| formula | case | theory | remark | energy barrier relative to the adsorbed reactants [eV] | relative energy of the TS (separated reactants = 0) [eV] | ΔE‡_rev (from an intermediate) [eV] | overall activation energy (maximum energy increase from any state to any later state, including desorption) [eV] |
|---|---|---|---|---|---|---|---|
| α-quartz SiO2(0001) with 9.7 geminal silanols per nm² | reaction O-H* + WF6 → O-WF5* + HF (first ligand exchange), 1.44 nm² cell | RPBE//r2SCAN+rVV10 | r2SCAN+rVV10 missed its lab check on barriers; a lower path may exist | 1.52 | 1.72 | 0.34 | 1.72 |